Y3BiN2 (Immm) was studied in r2SCAN, where its magnetization M equals 0.00 μB/atom. Within HSE06, BiNb7Mo4O32 (P1) is found to have a magnetization M of 0.00 μB/atom. Within r2SCAN, LiSr2Mg2GaN4 (P21/m) is found to have a magnetization M of 0.00 μB/atom. Within r2SCAN, Ca2Sc8N9 (R-3m) is found to have a magnetization M of 0.00 μB/atom.